Relaxed structures from a DFT study of interstitial H near the interface of nitrided SiO2 on Si(110)

They can include metastable forms and reference structures, such as a clean host or a free molecule. Learned potentials proposed many of the starting structures, and made any amorphous part.

A periodic cell (H9N16O136Si310, charge +1), relaxed in HSE06:
471
Lattice="10.8886 11.5491 0 -10.8886 11.5491 0 -0.726 -0.4287 31.4864" pbc="T T T"
Si 1.332 7.776 0.554
Si 1.332 19.325 0.551
Si 2.541 5.649 0.7
Si 2.54 17.198 0.697
Si -2.924 5.517 0.95
Si -4.209 7.495 0.942
Si 6.681 7.494 0.941
Si -8.074 9.535 0.898
Si 2.814 9.536 0.9
Si -4.347 11.328 0.942
Si 6.542 11.329 0.942
Si -3.147 13.316 0.878
Si 7.74 13.317 0.878
Si -2.922 17.064 0.947
Si -9.631 11.351 0.999
Si 1.257 11.352 0.999
Si 1.083 3.865 1.097
Si -2.92 9.45 1.052
Si 7.969 9.45 1.053
Si -8.533 13.443 1.076
Si 2.356 13.444 1.075
Si 1.083 15.415 1.095
Si -4.382 15.249 1.175
Si 6.506 15.25 1.175
Si -0.103 7.617 2.613
Si -0.103 19.166 2.612
Si -1.569 1.779 2.702
Si 3.836 5.713 2.744
Si -1.569 13.328 2.702
Si 3.834 17.263 2.742
Si -1.533 5.717 2.825
Si -1.533 17.266 2.824
Si -0.285 3.752 2.938
Si -5.585 7.541 2.859
Si 5.305 7.541 2.859
Si -6.923 9.475 2.909
Si -1.52 9.497 2.916
Si 3.967 9.475 2.91
Si -5.669 11.429 2.882
Si -0.156 11.421 2.888
Si 5.22 11.429 2.883
Si 10.733 11.421 2.888
Si -7.093 13.324 2.948
Si 3.795 13.324 2.949
Si -0.284 15.301 2.937
Si -1.52 21.045 2.916
Si -5.782 15.29 2.991
Si 5.105 15.29 2.991
Si 2.491 5.673 4.688
Si 1.14 7.59 4.655
Si -2.91 13.359 4.676
Si 7.978 13.359 4.676
Si 2.49 17.222 4.686
Si 1.139 19.139 4.655
Si 1.151 3.728 4.792
Si -2.91 5.684 4.752
Si -4.272 7.58 4.793
Si 6.618 7.58 4.794
Si -8.377 9.492 4.756
Si -2.913 9.5 4.807
Si 2.513 9.492 4.756
Si 7.977 9.5 4.808
Si -9.732 11.423 4.825
Si -4.26 11.44 4.761
Si 1.156 11.423 4.825
Si 6.629 11.44 4.762
Si -4.272 15.296 4.783
Si 1.151 15.277 4.791
Si 6.616 15.295 4.782
Si -2.909 17.233 4.752
Si -8.396 13.345 4.868
Si 2.492 13.345 4.869
Si -1.567 1.813 6.634
Si 3.873 5.659 6.621
Si -0.208 7.588 6.618
Si -1.567 13.363 6.633
Si 3.872 17.208 6.62
Si -0.208 19.137 6.62
Si -0.206 3.737 6.698
Si -1.56 5.661 6.678
Si -5.657 7.583 6.684
Si 5.232 7.583 6.685
Si -7.009 9.508 6.675
Si -1.57 9.505 6.725
Si 3.88 9.509 6.675
Si -5.637 11.43 6.685
Si -0.22 11.428 6.716
Si 5.252 11.43 6.686
Si 10.669 11.428 6.716
Si -6.988 13.361 6.736
Si 3.901 13.361 6.737
Si -5.633 15.293 6.697
Si -0.206 15.286 6.698
Si 5.255 15.293 6.696
Si -1.56 17.21 6.679
Si -1.57 21.053 6.726
Si 1.165 3.733 8.601
Si -2.922 5.665 8.603
Si 2.517 5.661 8.554
Si -4.293 7.58 8.604
Si 1.158 7.586 8.552
Si 6.596 7.58 8.605
Si -8.374 9.512 8.591
Si -2.935 9.504 8.635
Si 2.515 9.513 8.591
Si 7.955 9.504 8.638
Si -9.729 11.437 8.618
Si -4.288 11.432 8.619
Si 1.16 11.438 8.619
Si 6.602 11.431 8.62
Si -8.362 13.358 8.643
Si -2.929 13.359 8.568
Si 2.526 13.359 8.644
Si 7.96 13.359 8.568
Si -4.28 15.291 8.608
Si 1.165 15.283 8.601
Si 6.608 15.29 8.608
Si -2.921 17.214 8.606
Si 2.517 17.21 8.553
Si 1.157 19.135 8.555
Si -1.56 1.808 10.492
Si -0.199 3.733 10.508
Si -1.556 5.663 10.524
Si 3.873 5.662 10.482
Si -5.66 7.586 10.511
Si -0.199 7.59 10.495
Si 5.23 7.586 10.513
Si -7.017 9.51 10.514
Si -1.563 9.511 10.547
Si 3.874 9.511 10.513
Si -11.091 11.434 10.531
Si -5.652 11.429 10.55
Si -0.204 11.435 10.531
Si -1.561 13.359 10.492
Si -5.653 15.288 10.512
Si -0.199 15.283 10.509
Si 5.235 15.288 10.511
Si -1.557 17.213 10.528
Si 3.871 17.211 10.482
Si -0.196 19.138 10.502
Si 5.238 11.431 10.551
Si -7.004 13.358 10.562
Si 3.885 13.358 10.563
Si -1.562 21.058 10.551
Si 1.162 3.726 12.423
Si -2.937 5.669 12.439
Si 2.513 5.664 12.402
Si -4.291 7.595 12.422
Si 1.158 7.593 12.425
Si 6.6 7.595 12.423
Si -8.367 9.516 12.44
Si 2.523 9.52 12.439
Si -9.73 11.435 12.449
Si 1.159 11.438 12.449
Si -2.936 13.352 12.405
Si 7.955 13.35 12.406
Si -4.283 15.282 12.413
Si 1.16 15.277 12.424
Si 6.606 15.277 12.412
Si -2.933 17.22 12.448
Si 2.513 17.214 12.404
Si 1.154 19.141 12.437
Si -2.927 9.512 12.472
Si 7.966 9.511 12.478
Si -4.288 11.435 12.479
Si 6.603 11.433 12.481
Si -8.362 13.347 12.486
Si 2.526 13.349 12.487
Si -1.6 1.78 14.336
Si -0.269 3.719 14.283
Si 3.917 5.668 14.288
Si -5.639 7.612 14.339
Si -0.218 7.594 14.349
Si 5.258 7.612 14.345
Si -6.981 9.545 14.345
Si 3.915 9.546 14.342
Si -1.605 13.336 14.335
Si -5.666 15.266 14.304
Si -0.268 15.271 14.284
Si 5.221 15.263 14.3
Si 3.915 17.212 14.291
Si -1.58 5.664 14.366
Si -1.56 9.526 14.396
Si -11.103 11.432 14.354
Si -0.217 11.441 14.353
Si -7.004 13.331 14.425
Si 3.88 13.33 14.428
Si -1.577 17.217 14.377
Si -0.208 19.143 14.373
Si -1.562 21.067 14.407
Si -5.597 11.432 14.454
Si 5.295 11.437 14.459
Si 1.124 3.729 16.135
Si 2.494 5.627 16.138
Si 1.114 15.288 16.14
Si 2.495 17.178 16.137
Si -4.22 7.641 16.218
Si 1.28 7.625 16.168
Si 6.688 7.631 16.218
Si -8.345 9.573 16.243
Si 2.542 9.588 16.237
Si 6.574 15.238 16.191
Si -4.306 15.254 16.191
Si 1.273 19.163 16.204
Si -3.003 5.647 16.255
Si -9.812 11.417 16.312
Si 1.074 11.43 16.312
Si -2.947 13.349 16.274
Si 7.95 13.347 16.276
Si -8.466 13.355 16.293
Si 2.42 13.368 16.299
Si -2.969 17.196 16.289
Si -2.827 9.526 16.388
Si 8.073 9.52 16.409
Si -4.282 11.395 16.463
Si 6.617 11.389 16.463
Si 3.931 5.641 17.95
Si -0.172 3.78 18.047
Si -1.483 5.697 18.018
Si -5.678 7.569 18
Si -0.092 7.56 18.025
Si 5.217 7.572 17.99
Si 3.922 17.19 17.952
Si -5.664 15.258 18.078
Si -0.164 15.336 18.067
Si 5.219 15.265 18.08
Si -1.453 17.267 18.069
Si 0.01 19.063 18.14
Si -1.568 1.876 18.178
Si -7.103 9.39 18.23
Si 3.804 9.401 18.204
Si -7.148 13.328 18.224
Si 3.736 13.335 18.234
Si -1.578 13.444 18.17
Si -0.263 -0.067 18.289
Si -5.809 11.451 18.339
Si -0.26 11.518 18.293
Si 5.086 11.465 18.332
Si -1.452 9.446 18.366
Si -1.411 20.933 18.363
O 0.883 4.083 19.313
O 0.923 15.523 19.304
O -4.563 15.561 19.299
O 6.319 15.558 19.306
H -2.423 1.958 19.394
O 3.157 5.83 19.42
H 1.314 6.248 19.373
O -8.141 8.916 19.435
O 2.765 8.9 19.42
H -2.436 13.494 19.386
O 3.201 17.376 19.42
O -4.962 7.47 19.474
O 5.901 7.49 19.477
O -1.833 5.913 19.648
O -10.177 11.779 19.579
O 0.698 11.809 19.593
N 0.711 7.014 19.708
O -2.324 9.082 19.717
O -1.823 17.493 19.684
O -2.27 20.59 19.732
N 0.654 18.651 19.755
O 5.613 11.948 19.867
O -5.278 11.958 19.869
N -7.743 12.967 19.881
N 3.149 12.959 19.891
Si 1.915 8.11 20.544
Si 1.856 19.629 20.525
Si -9.239 12.584 20.605
Si 1.646 12.61 20.622
Si -0.679 6.286 20.728
Si -0.61 17.9 20.722
Si -6.291 12.845 20.827
Si 4.603 12.833 20.831
Si 1.017 3.91 20.93
Si 1.035 15.476 20.926
Si -4.897 15.582 20.89
Si 5.984 15.584 20.899
Si 3.45 5.671 21.024
Si -4.978 7.131 21.047
Si 5.905 7.149 21.047
Si 3.44 17.238 21.017
O -5.965 14.408 21.091
O 4.943 14.388 21.108
O 0.87 2.338 21.224
Si -2.375 8.492 21.23
N -5.704 5.547 21.315
O 1.085 9.229 21.347
O 0.896 13.901 21.279
N -5.708 17.099 21.299
Si -2.353 20.025 21.256
O 2.476 4.441 21.438
O 2.497 15.989 21.439
O 1.11 20.79 21.384
O -3.452 7.32 21.486
O -3.474 18.886 21.499
N -0.258 4.879 21.607
O -1.035 7.617 21.56
N -0.237 16.446 21.592
O -3.57 3.567 21.703
N 2.831 7.162 21.678
O -3.576 15.101 21.699
N 2.837 18.726 21.673
O -1.065 19.135 21.68
O -5.725 8.291 21.896
O 5.133 8.296 21.896
O 1.971 11.649 21.868
O -8.906 11.669 21.876
O 8.281 9.785 22.142
O -2.586 9.772 22.159
O -6.237 12.231 22.31
O 4.654 12.202 22.31
O -2.644 12.46 22.328
O 8.239 12.475 22.327
Si -9.176 10.224 22.508
Si 1.673 10.218 22.498
Si -3.104 2.434 22.794
Si -7.077 8.134 22.772
Si 3.803 8.128 22.793
Si -3.089 13.976 22.791
O 3.038 9.528 23.022
O -7.794 9.557 23.019
Si -2.854 11.031 23.12
Si 8.044 11.036 23.113
Si -0.907 4.516 23.189
Si -0.895 16.071 23.158
O -1.723 14.664 23.346
O -1.744 3.123 23.376
O -1.913 5.696 23.635
O -1.927 17.215 23.639
O -10.2 10.418 23.704
O 0.618 10.392 23.664
O -4.368 11.043 23.698
O 6.538 11.053 23.717
Si -5.387 12.308 23.687
Si 5.502 12.303 23.689
O -4.412 13.649 23.73
O 6.46 13.657 23.726
O 0.459 4.48 24.061
O 0.457 16.034 24.057
O -6.668 7.583 24.24
O 4.217 7.583 24.253
O 9.068 10.854 24.336
O -1.856 10.845 24.364
O -4.157 6.844 24.527
O -4.158 18.389 24.529
Si -0.362 10.6 24.908
O -6.471 12.213 24.892
O 4.414 12.204 24.889
Si -0.336 22.159 24.907
Si -2.748 6.162 24.957
Si -2.744 17.705 24.955
Si -5.578 6.991 25.288
Si 5.317 6.986 25.298
O 0.772 6.797 25.421
Si 0.908 16.72 25.442
O 0.777 18.353 25.421
Si 0.909 5.165 25.451
O -6.107 5.541 25.701
O 4.778 5.539 25.7
O -1.858 7.282 25.696
O 0.041 11.925 25.744
O -1.854 18.836 25.68
O 0.04 0.388 25.754
O 2.375 4.612 25.847
H -3.018 5.007 25.821
O -0.219 9.279 25.833
O 2.374 16.166 25.843
H -3.023 16.57 25.842
O -0.22 20.837 25.836
Si -0.383 7.705 26.169
Si -0.382 19.26 26.161
O -5.89 10.137 26.328
O 4.994 10.131 26.329
Si -6.749 11.48 26.314
Si 4.14 11.477 26.314
O -0.255 4.718 26.48
O -0.252 16.275 26.479
Si 3.808 4.69 26.638
Si 3.806 16.242 26.632
O -5.353 7.747 26.711
O 5.537 7.744 26.719
O -8.267 11.037 26.718
O 2.621 11.036 26.716
O -6.237 14.87 26.856
O 4.649 14.87 26.852
Si -0.435 0.776 27.25
Si -0.435 12.325 27.24
O -1.914 11.671 27.391
O 8.971 11.677 27.397
O -0.456 2.355 27.509
Si -5.267 9.176 27.453
Si 5.621 9.176 27.457
O -6.19 12.395 27.506
O 4.701 12.394 27.503
O -0.458 13.904 27.491
O -3.743 9.655 27.688
O 7.144 9.658 27.689
O -0.282 7.455 27.761
O -0.29 19.011 27.755
Si -0.205 3.904 27.86
Si -0.204 15.453 27.852
O 3.538 5.335 28.099
Si -6.046 13.866 28.115
Si 4.842 13.867 28.111
O 3.536 16.882 28.097
Si -8.985 10.714 28.152
Si 1.903 10.716 28.151
O -10.266 11.676 28.293
O 0.624 11.681 28.286
O -9.401 9.175 28.413
O 1.484 9.178 28.413
Si -2.683 10.649 28.378
Si 8.204 10.651 28.381
O 1.246 4.154 28.502
O 1.246 15.692 28.501
O -1.307 4.52 28.868
O -6.092 9.202 28.873
O 4.796 9.201 28.876
O -1.306 16.064 28.863
Si 0.683 7.876 28.984
O -1.545 9.724 29.049
O -4.689 13.832 28.991
O 6.2 13.833 28.987
Si 0.679 19.423 28.978
O -1.548 21.275 29.05
Si 2.296 5.209 29.142
O -7.249 14.277 29.091
O 3.64 14.273 29.091
Si 2.292 16.753 29.137
O 1.735 6.702 29.272
O -7.925 11.034 29.348
O 2.964 11.036 29.347
O 1.725 18.244 29.265
O -3.442 11.546 29.482
O 7.443 11.547 29.485
O -2.296 2.388 29.83
O -2.293 13.934 29.827
Si -3.637 13.072 29.993
Si 7.248 13.074 29.992
Si -6.896 9.987 30.061
Si 3.991 9.988 30.063
Si -1.771 3.848 30.261
Si -1.769 15.395 30.257
N -0.111 8.023 30.519
H -8.172 12.53 30.526
H 2.721 12.529 30.528
N -0.112 19.572 30.517
Si -1.218 9.339 30.577
Si -7.457 14.659 30.646
Si 3.433 14.659 30.645
Si -1.218 20.888 30.577
N 2.636 4.648 30.726
N 2.635 16.197 30.722
O -2.83 4.805 31.016
O -5.907 10.851 30.994
O 4.979 10.851 30.996
O -2.829 16.352 31.012
O -7.778 9.053 31.057
O 3.107 9.055 31.057
O -0.507 3.555 31.194
H -5.804 7.11 31.219
H 5.084 7.11 31.219
N -8.256 13.281 31.202
N 2.635 13.281 31.204
O -0.506 15.104 31.193
O -2.607 8.938 31.268
O -0.561 10.656 31.266
O -6.014 14.91 31.303
O 4.876 14.912 31.301
O -2.606 20.486 31.269
O -0.561 22.205 31.267

A periodic cell (H9N16O136Si310, net moment 1 μB), relaxed in HSE06:
471
Lattice="10.8886 11.5491 0 -10.8886 11.5491 0 -0.726 -0.4287 31.4864" pbc="T T T"
Si 1.329 7.773 0.552
Si 1.338 19.324 0.55
Si 2.542 5.647 0.703
Si 2.544 17.196 0.697
Si -4.212 7.497 0.943
Si 6.682 7.496 0.941
Si -8.072 9.538 0.898
Si 2.811 9.533 0.904
Si -4.348 11.331 0.941
Si 6.545 11.329 0.946
Si -3.146 13.317 0.878
Si 7.741 13.319 0.886
Si -2.923 17.065 0.947
Si -2.929 5.517 0.951
Si 7.973 9.449 1.049
Si 1.254 11.35 0.999
Si -9.632 11.351 1
Si 1.083 3.865 1.102
Si -2.922 9.451 1.051
Si -8.534 13.443 1.078
Si 2.352 13.442 1.075
Si 1.083 15.415 1.094
Si -4.381 15.249 1.175
Si 6.503 15.249 1.176
Si -0.106 7.617 2.604
Si -0.101 19.167 2.609
Si -1.568 1.78 2.707
Si 3.837 5.714 2.744
Si -1.568 13.329 2.702
Si 3.833 17.264 2.744
Si -1.537 5.717 2.825
Si -1.533 17.267 2.823
Si -0.286 3.754 2.941
Si -5.586 7.542 2.86
Si 5.306 7.543 2.859
Si -6.923 9.477 2.909
Si -1.522 9.497 2.913
Si 3.966 9.476 2.912
Si -5.67 11.431 2.88
Si -0.157 11.421 2.888
Si 5.221 11.429 2.884
Si 10.732 11.422 2.889
Si -7.095 13.326 2.949
Si 3.793 13.323 2.947
Si -0.284 15.303 2.935
Si -1.52 21.045 2.915
Si -5.782 15.29 2.99
Si 5.102 15.29 2.991
Si 1.138 7.59 4.641
Si 2.49 5.675 4.686
Si -2.91 13.36 4.675
Si 7.977 13.36 4.679
Si 2.489 17.223 4.687
Si 1.138 19.14 4.654
Si 1.149 3.731 4.794
Si -2.913 5.685 4.752
Si -4.274 7.581 4.793
Si 6.617 7.581 4.795
Si -8.378 9.494 4.756
Si -2.915 9.502 4.804
Si 2.511 9.492 4.757
Si 7.977 9.501 4.808
Si -9.734 11.425 4.826
Si -4.262 11.442 4.758
Si 1.155 11.423 4.824
Si 6.629 11.441 4.764
Si -4.272 15.297 4.781
Si 1.15 15.278 4.79
Si 6.613 15.296 4.781
Si -2.909 17.235 4.751
Si -8.398 13.347 4.868
Si 2.491 13.345 4.867
Si -1.568 1.816 6.636
Si 3.872 5.66 6.62
Si -0.212 7.59 6.596
Si -1.568 13.363 6.632
Si 3.87 17.209 6.62
Si -0.209 19.138 6.619
Si -0.208 3.74 6.699
Si -1.563 5.663 6.677
Si -5.659 7.584 6.684
Si 5.232 7.584 6.686
Si -7.011 9.511 6.674
Si -1.573 9.506 6.72
Si 3.879 9.511 6.676
Si -5.64 11.433 6.681
Si -0.221 11.429 6.715
Si 5.251 11.431 6.686
Si 10.668 11.43 6.718
Si -6.991 13.364 6.735
Si 3.898 13.362 6.736
Si -5.634 15.295 6.695
Si -0.207 15.287 6.697
Si 5.252 15.294 6.695
Si -1.561 17.212 6.679
Si -1.571 21.055 6.727
Si 1.155 7.589 8.52
Si 1.163 3.737 8.602
Si -2.927 5.667 8.602
Si 2.516 5.664 8.552
Si -4.297 7.583 8.603
Si 6.594 7.582 8.608
Si -8.375 9.514 8.591
Si -2.939 9.507 8.63
Si 2.514 9.514 8.59
Si 7.954 9.505 8.639
Si -9.73 11.44 8.62
Si -4.292 11.435 8.613
Si 1.158 11.439 8.617
Si 6.601 11.434 8.62
Si -8.365 13.362 8.642
Si -2.93 13.36 8.565
Si 2.525 13.359 8.643
Si 7.959 13.361 8.57
Si -4.281 15.292 8.606
Si 1.164 15.284 8.6
Si 6.604 15.291 8.606
Si -2.923 17.216 8.605
Si 2.517 17.212 8.554
Si 1.156 19.137 8.555
Si -0.204 7.593 10.444
Si -1.561 1.812 10.495
Si -0.205 3.741 10.508
Si -1.563 5.669 10.521
Si 3.87 5.664 10.483
Si -5.659 7.588 10.514
Si 5.227 7.589 10.517
Si -7.018 9.512 10.513
Si -1.568 9.512 10.54
Si 3.872 9.514 10.516
Si -11.094 11.436 10.534
Si -5.655 11.434 10.544
Si -0.207 11.434 10.528
Si -1.562 13.359 10.489
Si -5.654 15.291 10.508
Si -0.201 15.285 10.507
Si 5.234 15.29 10.512
Si -1.559 17.215 10.528
Si 3.871 17.213 10.482
Si -0.198 19.14 10.5
Si 5.238 11.432 10.551
Si -7.008 13.362 10.561
Si 3.883 13.359 10.563
Si -1.564 21.061 10.553
Si 1.152 3.737 12.424
Si -2.932 5.672 12.448
Si 2.508 5.672 12.399
Si -4.288 7.599 12.424
Si 1.147 7.596 12.358
Si 6.595 7.599 12.431
Si -8.369 9.518 12.44
Si 2.519 9.517 12.439
Si 1.155 11.434 12.447
Si -2.938 13.354 12.4
Si 7.956 13.354 12.409
Si -4.284 15.285 12.409
Si 1.159 15.277 12.421
Si 6.607 15.282 12.411
Si -2.936 17.224 12.447
Si 2.512 17.216 12.403
Si 1.153 19.143 12.434
Si -2.924 9.518 12.473
Si 7.964 9.513 12.481
Si -9.732 11.439 12.451
Si -4.291 11.438 12.469
Si 6.604 11.436 12.481
Si 2.521 13.346 12.484
Si -8.375 13.36 12.479
Si -1.601 1.786 14.342
Si -0.272 3.728 14.29
Si 3.91 5.671 14.294
Si -5.631 7.612 14.345
Si -0.213 7.599 14.278
Si -6.979 9.547 14.341
Si -0.223 11.436 14.349
Si -1.605 13.335 14.33
Si -5.669 15.274 14.297
Si -0.273 15.272 14.28
Si 5.217 15.261 14.296
Si 3.918 17.215 14.286
Si -1.58 5.674 14.382
Si 5.251 7.616 14.355
Si -1.567 9.521 14.405
Si 3.908 9.551 14.354
Si -11.106 11.438 14.358
Si -5.62 11.452 14.429
Si -7.019 13.346 14.412
Si 3.879 13.328 14.421
Si -1.58 17.221 14.377
Si -0.21 19.145 14.37
Si -1.562 21.071 14.411
Si 5.296 11.436 14.457
Si 1.291 7.635 16.049
Si 1.122 3.74 16.144
Si 1.118 15.287 16.13
Si 2.497 17.177 16.131
Si 2.494 5.637 16.151
Si -4.206 7.633 16.222
Si 6.68 7.639 16.233
Si -8.346 9.579 16.237
Si 6.57 15.24 16.184
Si -4.305 15.257 16.183
Si 1.278 19.165 16.196
Si -2.989 5.636 16.291
Si 2.538 9.588 16.255
Si -9.811 11.426 16.315
Si 1.069 11.429 16.309
Si -2.955 13.349 16.262
Si 7.944 13.348 16.282
Si -8.467 13.367 16.292
Si 2.418 13.364 16.291
Si -2.975 17.203 16.288
Si 8.073 9.523 16.415
Si -2.864 9.552 16.385
Si -4.316 11.412 16.424
Si 6.611 11.387 16.468
Si -0.297 7.648 17.644
Si 3.926 17.183 17.947
Si 3.936 5.643 17.968
Si -5.68 7.566 17.99
Si 5.213 7.574 18.013
Si -0.154 3.793 18.072
Si -1.461 5.713 18.051
Si -5.662 15.26 18.07
Si -0.164 15.334 18.052
Si 5.219 15.253 18.076
Si -1.445 17.269 18.057
Si 0.016 19.067 18.131
Si -1.564 1.894 18.177
Si -7.099 9.39 18.219
Si -7.147 13.333 18.224
Si 3.734 13.326 18.227
Si -1.58 13.445 18.158
Si -0.257 -0.048 18.298
Si 3.769 9.374 18.253
Si -1.497 9.473 18.331
Si 5.068 11.443 18.336
Si -5.814 11.456 18.32
Si -0.268 11.518 18.283
Si -1.397 20.942 18.367
O 0.907 4.035 19.338
O 0.922 15.517 19.292
O 6.316 15.54 19.307
O -4.562 15.559 19.294
H -2.421 1.961 19.392
H 1.283 6.261 19.379
O -8.13 8.912 19.43
H -2.439 13.507 19.372
O 3.201 17.369 19.413
O 3.226 5.806 19.459
O -4.987 7.475 19.475
O 5.9 7.488 19.5
O 2.778 8.876 19.493
O -10.173 11.803 19.589
O 0.692 11.79 19.589
O -1.776 5.94 19.669
O -2.285 9.046 19.712
O -1.803 17.485 19.676
N 0.665 18.646 19.741
O -2.245 20.591 19.741
O -5.266 11.954 19.848
O 5.606 11.94 19.866
N -7.727 12.969 19.886
N 3.143 12.951 19.883
N 0.79 6.932 19.956
Si 1.865 19.623 20.515
Si 1.926 8.054 20.623
Si -9.222 12.595 20.618
Si 1.641 12.592 20.615
Si -0.591 17.892 20.713
Si -0.613 6.297 20.768
Si -6.269 12.836 20.82
Si 4.594 12.825 20.828
Si 1.039 15.461 20.912
Si -4.876 15.575 20.89
Si 5.982 15.57 20.9
Si 1.024 3.916 20.964
Si -4.982 7.126 21.044
Si 3.442 17.226 21.009
Si 3.48 5.673 21.068
Si 5.94 7.129 21.067
O -5.936 14.394 21.101
O 4.933 14.379 21.109
Si -2.357 8.464 21.228
O 0.907 2.336 21.271
N -5.705 5.536 21.311
O 0.892 13.888 21.266
N -5.669 17.082 21.332
Si -2.328 20.005 21.257
O 1.127 9.193 21.445
O 2.501 15.974 21.428
O 1.118 20.785 21.373
O 2.48 4.459 21.478
O -3.459 7.309 21.475
O -3.421 18.836 21.475
N -0.289 4.831 21.633
O -1.048 7.594 21.636
N -0.223 16.438 21.587
O -3.58 3.54 21.713
N 2.94 7.173 21.746
O -3.542 15.087 21.678
N 2.835 18.713 21.669
O -1.03 19.127 21.679
O -5.73 8.277 21.91
O 1.977 11.646 21.866
O -8.876 11.653 21.869
O 5.247 8.298 21.955
O -2.604 9.762 22.132
O 8.285 9.751 22.159
O -6.197 12.204 22.299
O 4.649 12.191 22.307
O 8.224 12.446 22.331
O -2.626 12.452 22.309
Si -9.173 10.216 22.501
Si 1.747 10.215 22.531
Si -7.084 8.116 22.776
Si 3.894 8.156 22.821
Si -3.065 13.967 22.773
Si 7.773 13.956 22.803
O -7.807 9.534 23.037
O 3.148 9.573 23.022
Si -2.825 11.019 23.099
Si 8.035 11.008 23.118
Si -0.924 4.476 23.201
Si -0.876 16.06 23.151
O -1.702 14.653 23.34
O -1.764 3.083 23.407
O -1.903 17.204 23.647
O -1.931 5.65 23.669
O -10.217 10.426 23.68
O 0.748 10.406 23.747
O -4.324 11.046 23.72
O 6.526 11.023 23.719
Si -5.355 12.301 23.679
Si 5.493 12.276 23.686
O -4.388 13.648 23.718
O 6.449 13.628 23.736
O 0.44 4.447 24.087
O 0.477 16.022 24.054
O -6.68 7.561 24.246
O 4.27 7.636 24.306
O -1.787 10.835 24.311
O 9.055 10.835 24.349
O -4.158 6.843 24.534
O -4.131 18.368 24.555
Si -0.316 10.602 24.914
O -6.446 12.211 24.882
O 4.407 12.175 24.891
Si -0.339 22.151 24.897
Si -2.753 6.156 24.975
Si -2.716 17.686 24.966
Si -5.58 6.982 25.291
Si 5.349 6.989 25.328
O 0.769 6.797 25.415
Si 0.922 16.707 25.439
O 0.799 18.34 25.422
Si 0.902 5.164 25.451
O 0.037 0.38 25.749
O -6.096 5.529 25.709
O 4.779 5.548 25.714
O -1.859 7.29 25.692
O -1.83 18.822 25.689
O 0.041 11.934 25.763
O -0.197 20.828 25.824
O 2.371 4.618 25.854
H -3.037 5.033 25.875
O -0.217 9.284 25.852
O 2.384 16.149 25.851
H -2.985 16.548 25.854
Si -0.383 7.706 26.165
Si -0.358 19.253 26.158
O -5.891 10.133 26.324
O 4.978 10.102 26.346
Si -6.736 11.484 26.302
Si 4.135 11.456 26.317
O -0.254 4.737 26.501
O -0.242 16.263 26.475
Si 3.804 4.695 26.639
Si 3.816 16.228 26.637
O -5.362 7.742 26.715
O 2.613 11.03 26.726
O -8.259 11.05 26.71
O 5.583 7.726 26.76
O -6.241 14.873 26.857
O 4.656 14.855 26.856
Si -0.433 0.779 27.242
Si -0.436 12.324 27.256
O -1.92 11.678 27.401
O 8.974 11.684 27.405
O -0.456 2.358 27.5
Si -5.271 9.173 27.45
Si 5.63 9.168 27.476
O -6.176 12.396 27.498
O 4.703 12.377 27.503
O -0.451 13.902 27.516
O -3.747 9.654 27.689
O 7.145 9.675 27.698
O -0.284 7.452 27.759
O -0.263 19.008 27.754
Si -0.204 3.905 27.865
Si -0.2 15.455 27.856
O 3.536 5.332 28.106
Si -8.976 10.724 28.143
Si 4.844 13.849 28.111
Si -6.044 13.866 28.111
O 3.548 16.87 28.102
Si 1.899 10.709 28.16
O -10.259 11.682 28.286
O 0.618 11.671 28.303
O -9.389 9.184 28.411
O 1.487 9.17 28.424
Si -2.688 10.648 28.381
Si 8.213 10.656 28.389
O 1.246 4.139 28.515
O 1.245 15.707 28.508
O -1.306 4.519 28.875
O -6.094 9.203 28.872
O 4.805 9.195 28.896
O -1.308 16.068 28.861
Si 0.678 7.869 28.983
O -1.55 9.722 29.049
O -4.687 13.835 28.989
O 6.2 13.815 28.991
Si 0.699 19.428 28.977
O -1.539 21.271 29.047
Si 2.293 5.202 29.146
O -7.247 14.268 29.093
O 3.641 14.26 29.09
Si 2.303 16.758 29.14
O 1.726 6.692 29.278
O -7.918 11.045 29.342
O 1.753 18.256 29.271
O 2.964 11.03 29.353
O -3.447 11.545 29.486
O 7.461 11.542 29.507
O -2.297 2.39 29.834
O -2.293 13.935 29.829
Si -3.638 13.073 29.992
Si 7.252 13.071 30.002
Si -6.895 9.992 30.058
Si 3.993 9.986 30.072
Si -1.773 3.848 30.266
Si -1.77 15.397 30.255
N -0.116 8.019 30.519
H -8.175 12.529 30.527
H 2.714 12.526 30.527
N -0.1 19.572 30.513
Si -1.221 9.336 30.576
Si -7.455 14.655 30.646
Si 3.433 14.653 30.642
Si -1.211 20.885 30.574
N 2.639 4.645 30.73
N 2.642 16.194 30.724
O -2.834 4.807 31.017
O -5.906 10.854 30.992
O 4.978 10.857 31.003
O -2.829 16.353 31.012
O -7.78 9.062 31.055
O 3.11 9.052 31.067
O -0.511 3.556 31.202
H -5.807 7.111 31.219
H 5.086 7.11 31.219
N -8.257 13.28 31.204
N 2.628 13.28 31.201
O -0.506 15.107 31.19
O -2.612 8.936 31.265
O -0.564 10.652 31.267
O -6.011 14.905 31.3
O 4.877 14.9 31.298
O -2.599 20.48 31.267
O -0.559 22.203 31.266
